Simulation summary

Calculations on TbNiSn (space group Pnma) with r2SCAN yield a resistivity–mean free path product along the worst axis of 25.0 ×10⁻¹⁶ Ω m².
With r2SCAN+rVV10, we obtain for orthorhombic Ca$_2$Pd$_3$Bi$_5$ (space group Cmc2$_1$, orthorhombic) a resistivity–mean free path product along the worst axis of 61.3 ×10⁻¹⁶ Ω m².
With r2SCAN, we obtain for trigonal SrMgPt$_2$Ge$_2$ (space group P$\bar{3}$m1, trigonal) a resistivity–mean free path product along the worst axis of 70.2 ×10⁻¹⁶ Ω m².
With r2SCAN, we obtain for orthorhombic CaSc$_5$Pt$_6$ (space group Cmmm, orthorhombic) a resistivity–mean free path product along the worst axis of 10.8 ×10⁻¹⁶ Ω m².
With r2SCAN, we obtain for tetragonal ScNi$_2$Ir (space group P4/mmm, tetragonal) a resistivity–mean free path product along the worst axis of 10.4 ×10⁻¹⁶ Ω m² and a spin polarisation of the current of 0.0 %.
Calculations on orthorhombic SnVS$_3$ (space group Pnma, orthorhombic) with r2SCAN+rVV10 yield a resistivity–mean free path product along the worst axis of 67.9 ×10⁻¹⁶ Ω m² and a spin polarisation of the current of 27 %.
Calculations on orthorhombic Cu$_5$AuGe (space group Cmmm, orthorhombic) with r2SCAN yield a resistivity–mean free path product along the worst axis of 12.2 ×10⁻¹⁶ Ω m².
Calculations on orthorhombic Co$_2$AlB$_2$ (space group Cmmm, orthorhombic) with r2SCAN yield a resistivity–mean free path product along the worst axis of 28.6 ×10⁻¹⁶ Ω m².
With r2SCAN, we obtain for orthorhombic NiPd$_{14}$Sb (space group Amm2, orthorhombic) a resistivity–mean free path product along the worst axis of 20.1 ×10⁻¹⁶ Ω m² and a spin polarisation of the current of 9 %.
Calculations on tetragonal SrCu$_8$As$_4$ (space group I4/m, tetragonal) with r2SCAN yield a resistivity–mean free path product along the worst axis of 42.0 ×10⁻¹⁶ Ω m².
With r2SCAN, we obtain for monoclinic Ba$_5$PtAg (space group P2$_1$/m, monoclinic) a resistivity–mean free path product along the worst axis of 67.0 ×10⁻¹⁶ Ω m² and a spin polarisation of the current of -7 %.
Calculations on tetragonal Y$_2$NbRh$_5$Zn$_2$ (space group P4/mbm, tetragonal) with r2SCAN yield a resistivity–mean free path product along the worst axis of 36.6 ×10⁻¹⁶ Ω m².
Calculations on monoclinic Mo$_2$Pd$_6$Pt (space group C2/m, monoclinic) with r2SCAN yield a resistivity–mean free path product along the worst axis of 18.6 ×10⁻¹⁶ Ω m².
With r2SCAN, we obtain for tetragonal ordered Hf$_2$Sn$_{0.5}$Ge$_{0.5}$ (space group P4/mcc, tetragonal) a resistivity–mean free path product along the worst axis of 35.3 ×10⁻¹⁶ Ω m².
With r2SCAN, we obtain for La2Au4Zn3Sn (space group P-4m2) a resistivity–mean free path product along the worst axis of 52.5 ×10⁻¹⁶ Ω m².
With r2SCAN, we obtain for tetragonal Y$_5$Cu$_4$Al (space group P4/mmm, tetragonal) a resistivity–mean free path product along the worst axis of 22.4 ×10⁻¹⁶ Ω m².